A (010) slab of Cd5S2SeTe2 (Cm) (8.7 Å slab) was studied in MS1, where its electron affinity equals 3.92 eV.
Within HISS, a (101) slab of BaCaPb (P4/nmm) (17.8 Å slab) is found to have an electron affinity of 3.85 eV.